First-principles data

r2SCAN+rVV10 gives an inhibitor layer of 1-hexene (bound by BuCHCH2 → C6H11* + ½ H2) on clean TiN (100) facet (1.78 nm² supercell, coverage of 0.6 molecules/nm²) (remark: this layer may not form) a work function of 2.91 eV.
r2SCAN+rVV10 gives HfCl4 adsorbed on a full inhibitor layer of (dimethylamino)trimethylsilane (bound by SiMe3(NMe2) + H* → SiC3H9* + C2H7N; 3.1 per nm²) on m-HfO2(-111) with surface hydroxyls present as bridging OH (2.3 nm⁻²) and terminal OH (2.3 nm⁻²) (surface cell area 1.31 nm²) (remark: not checked against measurements) a molecular adsorption energy (negative if bound) of -0.34 eV.
transition-state theory on rev-vdW-DF2//r2SCAN+rVV10 predicts that the reaction HfCp(OMe)3 → Hf(C5H5)(OMe)2* + OMe* (HfCp(OMe)3 = (cyclopentadienyl)trimethoxohafnium) at a full inhibitor layer of aniline (bound by aniline → C6H6N* + ½ H2; 5.4 per nm²), less one molecule per cell, on bare Cu(111) (1.48 nm² cell, gas at 10 Pa) (remark: not checked against measurements; a structure isn't fully relaxed; from a constrained structure, not a true saddle; with estimated vibrations) has a log10 of the rate constant of the reaction from the adsorbed state in s⁻¹ (250 °C) of -15.5.
rev-vdW-DF2//r2SCAN+rVV10 predicts that tetrakis(dimethylamido)hafnium adsorbed on a full inhibitor layer of acetone (bound by acetone → C3H5O* + ½ H2; 4.7 per nm²) on clean W(110) (surface cell area 1.48 nm²) (remark: not checked against measurements) has a molecular adsorption energy (negative if bound) of -0.66 eV.
ωB97M-V//r2SCAN+rVV10 gives the reaction [C6H5O3P]H* + HfCl4 → [C6H5O3P]HfCl3* + HCl at a full inhibitor layer of phenylphosphonic acid (bound by PhPO3H2 + OH* → PC6H6O3* + H2O; 3.4 per nm²), less one molecule per cell, on a-SiO2 with a surface OH coverage of 4.1 per nm² (surface cell area 1.45 nm²) (remark: not checked against measurements; from a constrained structure, not a true saddle; one patch of a glass that a learned potential made; the constraint may raise the top; the products lie above the transition state; the slab has a lower form) a transition-state energy (relative to the separated reactants) of -1.76 eV.
r2SCAN+rVV10 gives the reaction Ru(tmm)(CO)3 → Ru(tmm)(CO)2* + CO* (Ru(tmm)(CO)3 = tricarbonyl(trimethylenemethane)ruthenium) at a full inhibitor layer of diethyl sulfide (bound by Et2S → C2H5S* + C2H5*; 2.5 per nm²) on clean Ru(0001) (surface cell area 1.57 nm²) (remark: not checked against measurements; the inhibitors move aside, over an unknown barrier) a reaction energy (from the separated reactants to the adsorbed products) of -1.95 eV.